(1 0 1)-oriented YHfCu₄ surface (space group P4/mmm), 9.3-Å-thick slab by PET-OMAD-S (machine-learned potential) => specific surface energy 1.79 J m⁻²
Co3Pt3Ni2 (space group Immm), (100) surface, 7.3 Å film by EAM (force field) => specific surface energy 2.42 J m⁻²
Mg8SiSn3 (space group Pm-3m), (111) surface, 11.5 Å film by HSE => specific surface energy 0.51 J m⁻²
YSbS3 (space group P21/m), (010) surface, 6.1 Å film by HSE => specific surface energy 0.55 J m⁻²
Ba₂Si (dibarium silicide) (space group Pnma), (0 0 1) facet, 19.9-Å-thick slab by PET-OMat-S (machine-learned potential) => specific surface energy 0.31 J m⁻²
(1 1 0)-oriented rock-salt scandium monoselenide surface, 3.8-Å-thick slab by HSE (remark: doubtful: it includes the strain energy of another functional's geometry) => specific surface energy 0.80 J m⁻²
(0 1 0)-oriented Sc₃SbSe₂ surface (space group C2/c), 17.6-Å-thick slab by HSE (remark: doubtful: it includes the strain energy of another functional's geometry) => specific surface energy 0.84 J m⁻²
(0 0 1)-oriented LaCoC surface (space group P2₁/c), 11.1-Å-thick slab by LDA => specific surface energy 1.62 J m⁻²
(1 1 0)-oriented MnRhCoZn surface (space group F-43m), 6.1-Å-thick slab by LDA (remark: doubtful: it includes the strain energy of another functional's geometry) => specific surface energy 2.67 J m⁻²
(0 0 1)-oriented SrCoGe₂O₆ surface (space group C2/c), 7.9-Å-thick slab by GGA-PBEsol => specific surface energy 0.83 J m⁻²
(0 0 1)-oriented PdGa surface (space group P2₁3), 9.8-Å-thick slab by r2SCAN+D3(BJ)-ATM (remark: doubtful: it includes the strain energy of another functional's geometry) => specific surface energy 1.40 J m⁻²
AuBiAs (space group P213), (001) surface, 13.1 Å film by r²SCAN => specific surface energy 0.43 J m⁻²
Na2BaSiSe4 (space group I-42m), (100) surface, 7.4 Å film by PET-OMat-S+D3(BJ) (machine-learned potential) => specific surface energy 0.45 J m⁻²
Mg2Ir2Al (space group Immm), (100) surface, 3.9 Å film by r²SCAN => specific surface energy 1.86 J m⁻²
In5PAs4 (space group Imm2), (100) surface, 8.6 Å film by HSE => specific surface energy 0.55 J m⁻²
(1 1 0)-oriented HfPdCu surface (space group I4mm), 14.3-Å-thick slab by WC (remark: doubtful: it includes the strain energy of another functional's geometry) => specific surface energy 1.76 J m⁻²
(1 0 0)-oriented Y₂NBi surface (space group P4/nmm), 11.3-Å-thick slab by mBEEF (remark: doubtful: it includes the strain energy of another functional's geometry) => specific surface energy 1.03 J m⁻²
CaCo2As2 (space group P4/nmm), (100) surface, 8.1 Å film by LDA (remark: doubtful: it includes the strain energy of another functional's geometry) => specific surface energy 1.29 J m⁻²
(1 0 0)-oriented DyNi₂P₂ surface (space group I4/mmm), 3.8-Å-thick slab by MACE-MPA-0 (machine-learned potential) => specific surface energy 1.38 J m⁻²
BaVS₃ (barium vanadium trisulfide) (space group Cmc2₁), (1 1 0) facet, 17.2-Å-thick slab by MACE-MPA-0 (machine-learned potential) => specific surface energy 0.27 J m⁻²
(0001)-oriented La₂Y₃ surface (space group R-3m), 14.5-Å-thick slab by vdW-DF2 => specific surface energy 1.03 J m⁻²
(0001)-oriented trigonal bismuth(III) fluoride surface, 10.7-Å-thick slab by PBEsol+D3 (remark: doubtful: it includes the strain energy of another functional's geometry) => specific surface energy 0.47 J m⁻²
(11-20)-oriented Cd₄ZnSe₅ surface (space group R3m), 8.5-Å-thick slab by Stillinger-Weber (force field) => specific surface energy 0.79 J m⁻²
Ir4Co (space group I4/m), (110) surface, 4.2 Å film by HSE12s (remark: doubtful: it includes the strain energy of another functional's geometry) => specific surface energy 3.33 J m⁻²